Calculated properties

Q: What does r²SCAN+rVV10 give for a free-standing (111) film of 3 cation layers cut from polar orthorhombic (Pca21) ZrO2 (polar axis c, 1×2 cell, with 1 × (O²⁻ added on the positive face and O²⁻ taken off on the negative face) per 92 Å² cell) (remark: not checked against measurements)?
A: The surface stress along the cell's 7.17 Å edge (positive if tensile) is 3.88 N/m, the surface stress perpendicular to the cell's 7.17 Å edge (positive if tensile) is 3.32 N/m and the magnitude of the shear surface stress along the cell's 7.17 Å edge is 0.62 N/m.

Task: estimate the r²SCAN molecular dynamics result for one impact of a neutral 25 eV Ar atom on rearranged form of amorphous SiO2 with F (incident along the normal, on a line that passes 0.56 Å from F 1.4 Å below the top and 0.92 Å from Si 2.3 Å below the top, slab at 0 K) (remark: not checked against measurements; the total energy wasn't well conserved; one trajectory, not a mean; a learned potential made the glass).
Answer: kinetic energy of the reflected Ar 0.60 eV and share of its energy that the reflected Ar keeps 2.4 %

Task: estimate the r²SCAN+rVV10 result for initially bare Ni(110), after adsorbing 11.8 H per nm² (0.68 nm² cell) (remark: from a provisional projection; its electronic state is in doubt).
Answer: mean H-Ni ICOHP (added H bonded to 3 Ni) -1.57 eV and mean H-Ni bond order ICOBI (added H bonded to 3 Ni) 0.21

Q: What does r²SCAN+rVV10 give for a three-layer MoSe2/WSe2/MoSe2 van der Waals heterostructure with the bottom-to-top stacking sequence AbA CaC AbA (sites lettered from the bottom, anions in capitals, strained to a common lattice) (remark: not checked against measurements)?
A: The lattice constant is 3.303 Å, the biaxial strain of the MoSe2 layer is 0.01 %, the biaxial strain of the WSe2 layer is -0.02 %, the interlayer binding energy (per interface) is 21.58 meV/Å², the electrostatic potential step (vacuum above minus below) is 0.0 mV and the out-of-plane 2D polarization (positive upward) is 0.000 pC/m.

Q: What does PBE0-D3(BJ)/SMD//B3LYP-D4 with no outer waters give for the aqueous conversion of [Ga(C4H4O4)(H2O)5]⁺ (octahedral, singlet, ligand bound by 1 carboxyl O) to [Ga(C4H5O4)(OH)(H2O)3]⁺ (octahedral, singlet, ligand bound by 2 carboxyl O, protonated at carboxyl O) (balanced by liquid water; ligand, in any protonation state: succinate) (remark: not checked against measurements)?
A: The standard Gibbs energy change at 25 °C is -3.1 kJ/mol.

Task: estimate the r2SCAN result for W on Al's site in α-Al2O3 (R-3c) (neutral, 3 unpaired electrons).
Answer: displacement of W from the lattice site 0.00 Å

Q: What does transition-state theory on ωB97M-V//PBE0-D3(BJ) give for the gas-phase reaction Te(NMe2)2 + H2O → Te(NMe2)(OH) + HNMe2 (remark: not checked against measurements; the barrier from the reactants' complex may be much higher)?
A: The log10 of the rate per molecule in s⁻¹ under 100 Pa of the co-reactant (200 °C) is -1.9, the log10 of the rate per molecule in s⁻¹ under 100 Pa of the co-reactant (300 °C) is -1.1 and the log10 of the rate per molecule in s⁻¹ under 100 Pa of the co-reactant (400 °C) is -0.5.

Task: estimate the PW6B95-D3(BJ)//ωB97X-D3(BJ) result for the gas-phase reaction Ru(C2H5)Cp(CO)2 + Si(O)(OSiH3)3 → Ru(C2H4)Cp(CO)2 + Si(OH)(OSiH3)3 (second reactant: a molecular model of a non-bridging oxygen, which is an Si-O radical; surface modeled: silica) (remark: not checked against measurements).
Answer: reaction enthalpy at 298 K -128.5 kJ/mol

Task: estimate the scalar-relativistic MP2 result for a free pair of neutral chromium and xenon atoms (lowest electronic state found, relative to the separate atoms) (remark: not checked against measurements).
Answer: interaction energy (2 Å apart) 4.071 eV, interaction energy (2.2 Å apart) 1.854 eV, interaction energy (2.4 Å apart) 0.849 eV, interaction energy (2.6 Å apart) 0.401 eV, interaction energy (2.8 Å apart) 0.198 eV and interaction energy (3 Å apart) 0.098 eV

Task: estimate the r²SCAN+rVV10 result for tricarbonyl(trimethylenemethane)ruthenium adsorbed on a full inhibitor layer of (dimethylamino)trimethylsilane (bound by SiMe3(NMe2) → SiC5H14N* + ½ H2; 0.9 per nm²) on bare Pnma-NiSi(010) (b < a, c) (1.13 nm² cell) (remark: not checked against measurements; the slab has a lower form).
Answer: molecular adsorption energy (negative if bound) -1.15 eV

Q: What does HSE06 give for a C_O center in zinc oxide (charge -1, spin 1/2, about C1 symmetry, nucleus: Zn with 1 C at 1.97 Å and 3 O at 2.00 to 2.04 Å, 1.97 Å from the atom with the most spin) (remark: the isotropic part lacks core polarization)?
A: The isotropic ⁶⁷Zn hyperfine coupling a is 53.5 MHz and the axial ⁶⁷Zn hyperfine coupling b (A∥ = a + 2b) is 6.32 MHz.

Q: What does LDA on rescaled PBEsol geometries give for the step running along the [1-10] direction on the (110) facet of nickel monoaluminide (Pm-3m, No. 221) (unreconstructed, one layer high, from the vicinal (3 3 -1) surface with terraces 8.6 Å wide, second lowest-energy edge termination in PBEsol at midway chemical potentials, whose least coordinated atom is Ni with 7 neighbours, with 0.5 fewer Al atoms per period than the crystal and its terraces would have) (remark: the same calculation in r2SCAN+rVV10 missed its lab check)?
A: The step formation energy per period (chemical potentials midway between the pure elements' limits) is 959 meV, the step formation energy per length (chemical potentials midway between the pure elements' limits) is 239.1 meV/Å, the step formation energy per period (Ni-rich, at pure Ni's chemical potential) is 604 meV and the step formation energy per period (Al-rich, at pure Al's chemical potential) is 1314 meV.

Task: estimate the LC-ωPBE-D3(BJ)/SMD//B3LYP-D4 result for the aqueous cleavage of the Si-N bond of SiF3-NH2 (a cluster model of silicon nitride) by water (3 further explicit waters, in pure water, associative path) (remark: this method missed its lab check; in ωB97M-V/SMD it lies below a neighboring minimum, so is no barrier from that side).
Answer: Gibbs energy of the second transition state relative to the separated reactants (H transfer, 25 °C) 10.4 kJ/mol and Gibbs energy of the third transition state relative to the separated reactants (2 H transfers, 25 °C) 8.0 kJ/mol

Q: What does LAK + Landauer transport give for the Σ13 (001) twist grain boundary in fcc Rh (remark: the same calculation in r2SCAN missed its lab check)?
A: The specific resistance is 0.379 fΩ m², the mean electron reflection probability is 47.6 % and the Landauer conductance per area is 1.256 ×10¹⁵ S/m².

Q: What does rev-vdW-DF2 on r²SCAN+rVV10 geometries give for the reaction Si-N + H2 → Si-H + H-N of one molecule with one Si-N bond in SiOCN glass (H atomic fraction 11%, model stoichiometry Si40O40N18C10H14) (lowest found in a search over such bonds) (remark: the same calculation in r2SCAN+rVV10 missed its lab check on reaction energies; the glass is a bond-switching model)?
A: The reaction energy (from the free gas and the empty glass, negative if favourable) is -0.13 eV.

Q: What does ωB97M-V//r²SCAN+rVV10 give for dimethylbis(methylcyclopentadienyl)hafnium adsorbed on a full inhibitor layer of bis(dimethylamino)dimethylsilane (bound by SiMe2(NMe2)2 + H* → SiC4H12N* + C2H7N; 1.7 per nm²) on amorphous HfO2 film surface with an areal OH density of 6.7/nm² (1.19 nm² cell) (remark: not checked against measurements; crowded by its periodic images; one patch of a glass that a learned potential made)?
A: The molecular adsorption energy (negative if bound) is -0.82 eV.

Task: estimate the rev-vdW-DF2 with spin-orbit coupling result for an AlS monolayer of the GaSe structure type on a polar single-layer α-In2Se3 substrate (2×2 on √3×√3 cells, rotated by 30°, the polar layer strained to fit, as the polar layer's dipole switches from away from GaSe-type AlS to toward it) (remark: not checked against measurements).
Answer: change in the conduction band offset (GaSe-type AlS's edge minus the polar layer's) -1.033 eV and change in the mean electrostatic potential at GaSe-type AlS's atoms relative to the polar layer's 1.056 V

Q: What does optB88-vdW//rev-vdW-DF2 give for the reaction AlH(CH3)I* → AlH(CH3)* + I* on Al-terminated γ-TiAl(110) (remark: this method puts whole depositions too far uphill)?
A: The reaction energy (each species adsorbed separately) is 0.05 eV.

Q: What does rev-vdW-DF2//r²SCAN+rVV10 give for the reaction Ge2H6(g) → GeH3* + GeH3* (dissociative adsorption; GeH3 goes to the Sn atom and GeH3 to the Ge atom) at the two atoms of one dimer (bare Ge and bare Sn) on otherwise H-covered Ge(001) with a (2×1) reconstruction (2.56 nm² cell) (remark: r2SCAN+rVV10 missed its lab check on barriers; a lower path may exist; other bonds change too; the product isn't quite the equation's)?
A: The reverse barrier is 0.95 eV.

Q: What does r²SCAN+rVV10 give for HBr on the bare tantalum (110) surface (coverage 0.81 per nm², reacted: split into Br (on Ta) and H (on Ta), 1 Br-H bond opened) (remark: this method missed its lab check; other products may be lower)?
A: The reactive adsorption energy from the gas (negative if exothermic) is -4.16 eV.

Q: What does LAK on r²SCAN geometries give for an O atom (neighbours In at 2.05 Å (which has 5 O), In at 2.15 Å (5 O), In at 2.16 Å (6 O); 3.01 Å from the defect) at an O vacancy (charge +1; the missing O was bonded to 2 In and 1 Ga; nearest metals In at 1.8 Å, In at 2.1 Å, Ga at 2.3 Å, In at 3.0 Å and Ga at 3.4 Å) in amorphous phase of In-Ga-Zn-O with 3:2:1 cation stoichiometry (remark: not checked against measurements; a learned potential made the glass; it may ionize in a larger cell; this form is never the stable one in HSE06)?
A: The isotropic ¹⁷O hyperfine coupling is -52.9 MHz, the principal ¹⁷O hyperfine value (smallest in size) is -46.5 MHz, the principal ¹⁷O hyperfine value (middle in size) is -46.7 MHz and the principal ¹⁷O hyperfine value (largest in size) is -65.4 MHz.

Task: estimate the r²SCAN on r²SCAN+rVV10 geometries result for a Cl atom (bonded to Hf, and to Ru of the surface; one of 2 alike) of intact adsorbed HfCl4 on 0.25 ML O(hcp)/Ru(0001)-(2×2) (coverage 0.99 per nm²).
Answer: Bader charge of Cl (ground state) -0.59 e, Bader charge of Cl (with the core hole, counting its charge) -0.01 e and adsorbate's gain of Bader electrons with the core hole (which overstates the charge transfer) 0.53

Q: What does r²SCAN-D4//PBE0-D3(BJ) give for the gas-phase reaction Sr(thd)2 → Sr(thd) + thd (thd: 2,2,6,6-tetramethyl-3,5-heptanedionato) (remark: not checked against measurements)?
A: The bond dissociation enthalpy at 298 K is 484.0 kJ/mol.

Q: What does optB88-vdW//rev-vdW-DF2 give for the reaction Pt(CH3)* → Pt* + CH3* on Si-terminated PtSi(011) (axes b < a < c) (remark: the same calculation in rev-vdW-DF2 missed its lab check; the barrier may be too low, as DFT didn't follow the whole path; an earlier saddle may be higher)?
A: The activation barrier from the adsorbed reactant is 0.32 eV.

Q: What does rev-vdW-DF2 give for the band of the C-H stretch of CH bonded to two C and Hf (5 modes per cell) at the reacting site after the step N-H* + HfCp(NMe2)3 → N-Hf(C5H5)(NMe2)2* + HNMe2 on β-Si3N4(0001) with 6.0 NH2 and 6.0 NH per nm² (1.5 nm² cell) (remark: the product may have lower forms)?
A: The mean length of the stretching bonds is 1.089 Å.

Q: What does r2SCAN give for tetragonal (P42/nmc) ZrO2 with Mg on 3.12% of the cation sites and compensating vacancies on 1.56% of the O sites (clamped to the polar phase's (001) plane at 0% biaxial strain, in its own lowest orientation, one quasi-random Zr31MgO63 cell) (remark: not checked against measurements)?
A: The shortest edge of the pseudocubic cell is 5.070 Å, the middle edge of the pseudocubic cell is 5.089 Å and the longest edge of the pseudocubic cell is 5.277 Å.

Q: What does ωB97M-V//ωB97X-D3(BJ) give for gaseous LaCp (name: (cyclopentadienyl)lanthanum) (remark: a ground state's spin is unsure; spin-contaminated; not a one-electron transition, so may not be a spectrum's first strong band)?
A: The change in the cation's energy on relaxing from the neutral's geometry is -0.05 eV.

Task: estimate the LAK on r²SCAN geometries result for an O atom (bonded to 2 Ga and 1 Zn at 1.82 to 1.96 Å) in amorphous gallium-zinc oxide (2:1 Ga:Zn) (defect-free, quenched sample 2) (remark: such values missed their lab check; a learned potential made the glass).
Answer: quadrupole coupling C_Q of ¹⁷O 4.78 MHz

Q: What does PBEsol give for the fcc Cu(111) / about 15 Å of melt-quenched TaN / fcc Cu(111) junction (the lowest in energy of 3 small samples, listed from the bottom up, close-packed rows parallel, the two leads aligned) (remark: the same calculation in r2SCAN missed its lab check; a learned potential made the glass)?
A: The rigid work of separation (at the weakest rigid cut) is 3.02 J/m², the relaxed work of separation (at the weakest rigid cut) is 2.88 J/m², the rigid work of separation (between the lower Cu and the TaN) is 3.69 J/m² and the rigid work of separation (between the TaN and the upper Cu) is 3.63 J/m².

Q: What does rev-vdW-DF2 give for the surface reaction Mo(HF)NF(ads) → MoNF(ads) + HF(ads) on Mo/N-terminated β-Mo2N(001) (remark: this method missed its lab check; no saddle, as the path falls straight to the products)?
A: The energy of the proposed path's top above the adsorbed reactant is 0.03 eV.

Q: What does r2SCAN give for the stacking fault on (1 1 0) with displacement vector 1/4[1 -1 1] in C11b WSi2?
A: The radius of the largest interstitial hole, to the nearest nucleus is 1.74 Å.

Task: estimate the DD-PBE0 result for O at an interstitial site in amorphous Ga-Zn oxide (Ga:Zn = 1:2 at. ratio) (at a site where it rests at charge 0 as a peroxide ion, with O bonded to Ga at 1.89 Å, Zn at 2.03 Å, and O bonded to Zn at 2.05 Å, Zn at 2.23 Å, Zn at 2.24 Å, Fermi level at the conduction band minimum, against ½O2) (remark: a learned potential made the glass; not checked against measurements, and a related check on crystals missed; a single hole may be bound too weakly; one site in one model).
Answer: formation energy (charge -1) -1.11 eV